First-principles data

Crystal & Case & Method & Remark & Result \\
\hline
fluorine-doped silicate glass (SiOF) with 7 at% F (Si$_{36}$F$_8$O$_{68}$ supercell) & reaction Si-F + H2 → Si-H + HF of one molecule with one Si-F bond, at one 1.59 Å bond picked for a low transition state, with the attacked Si bonded to F at 1.59, O at 1.60, O at 1.60 and O at 1.62 Å, and the leaving F to 1 Si, at the transition state & r2SCAN+rVV10 & the glass is a bond-switching model & net Bader charge of the silicon atom under attack 3.21 e; net Bader charge on the departing F -0.78 e; Bader charge on the attacking H atom of the molecule -0.45 e; Bader charge on the transferred H atom 0.43 e \\
hydroxylated ($\bar{1}$11) face of monoclinic-phase HfO$_2$ with singly coordinated OH at 2.3 nm⁻² and bridging OH at 2.3 nm⁻² & gain peak (mostly the O-H stretch of weakly hydrogen-bonded OH bonded to Hf; the lower in wavenumber of 2 such) in the infrared difference spectrum (after less before, reacting groups only, field normal to the surface, 20 cm-1 line width) of the step O-H* + HfI4 → O-HfI3* + HI, simulation cell of 1.3 nm² & r2SCAN+rVV10 & such values missed their lab check in r2SCAN+rVV10; the product may have lower forms & harmonic wavenumber 3687 cm-1 \\
S-covered Ni(111) at a coverage of 19.2 S atoms/nm², starting from the clean surface & removal of one surface atom as Ni(g), cell area 0.62 nm² & RPBE//r2SCAN+rVV10 & not checked against measurements; a rebuilt layer, which a real surface needn't reach; an upper bound; its electronic state is in doubt & removal energy at the easiest site found, with any ligands taken from the surface 4.46 eV \\
Mo(CH2CHCH2)Cp(CO)2 adsorbed on Mo(110) precovered with 4.6 H per nm² & A = 1.75 nm² & rev-vdW-DF2 & a bond is so stretched that an adsorbate may be little more than its pieces; an adsorbed state may be short-lived & maximum Mo–C bond distance in the adsorbate 2.41 Å; maximum C–O bond distance in the adsorbate 1.37 Å \\